{"formula": "a Ga dangling bond (backed by three N) with added SH near the interface of SiO2 on the polar faces of GaN", "case": "0.7 Å into the GaN from interface 1, the Ga face, (0001), of GaN against SiO2", "xc": "DFT-HSE06", "remark": "one site in one model; a metastable level; a lower structure may be missing; the passivant also bonds to other atoms; a nearby site is lower; a lower state of another sort isn't counted; its depth differs with its charge; this method missed its lab check", "ε(+2/+1) − E_VBM, GaN [eV]": 1.57, "ε(+1/0) − E_VBM, GaN [eV]": 0.58}
{"formula": "O vacancy with added NH near the interface of Al2O3 on GaN(0001)", "case": "interface 1 between GaN (Ga face, (0001)) and amorphous Al2O3, 0.8 Å into the Al2O3", "xc": "HISS", "remark": "one site in one model; the glass itself may hold the carrier; the same calculation in HSE06 missed its lab check", "ε(+1/0) − E_VBM, GaN [eV]": 0.07}
{"formula": "Ga vacancy with added 3 H near the interface of Al2SiO5 on GaN(0001)", "case": "Ga-face GaN(0001)/Al2SiO5, interface no. 1, 3.5 Å on the GaN side", "xc": "TASK", "remark": "one site in one model; one charge is only metastable; includes a wider rearrangement of the stack; an unsure charge correction; its depth differs with its charge; the same calculation in HSE06 missed its lab check", "ε(+2/+1) − E_VBM, GaN [eV]": -1.77}
{"formula": "V_N near the Si3N4/GaN interface on the polar faces of GaN", "case": "interface 1 between GaN (Ga face, (0001)) and amorphous Si3N4, 1.5 Å into the Si3N4", "xc": "HISS", "remark": "one site in one model; a metastable level in HSE06; the defect moves or rebonds away from this site; the same calculation in HSE06 missed its lab check", "ε(+1/0) − E_VBM, GaN [eV]": 3.07, "ε(0/-1) − E_VBM, GaN [eV]": 2.37}
{"formula": "Ga-site vacancy close to the HfO2/GaN(0001) interface", "case": "3.5-Å depth in GaN relative to interface 1, (0001) (Ga-polar) GaN face adjoining HfO2, bonded to 4 N atoms", "xc": "HISS", "remark": "one site in one model; a metastable level in HSE06; the defect moves or rebonds away from this site; includes a wider rearrangement of the stack; the same calculation in HSE06 missed its lab check", "ε(+2/+1) − E_VBM, GaN [eV]": 2.61, "ε(+2/-1) − E_VBM, GaN [eV]": 1.96}
{"formula": "Ga-vacancy defect near the interface of a pseudomorphically strained Al0.5Ga0.5N epilayer on GaN(0001)", "case": "3.6-Å depth in GaN relative to interface 1, (0001) (Ga-polar) GaN face adjoining Al0.5Ga0.5N, bonded to 4 N atoms", "xc": "DFT-r2SCAN", "remark": "one site in one model; a metastable level in HSE06; a broken-symmetry spin state; the same calculation in HSE06 missed its lab check", "ε(+1/0) − E_VBM, GaN [eV]": 0.05}